Simulation summary

bare W(110), reaction Ru(dmbd)(CO)3 → C9H9O3Ru* + H* (by C-H scission; Ru(dmbd)(CO)3 = tricarbonyl(2,3-dimethylbutadiene)ruthenium), 1.13 nm² cell by optB88-vdW//r2SCAN+rVV10 (remark: not checked against measurements) -> ΔE_rxn (separated reactants → adsorbed products) -4.66 eV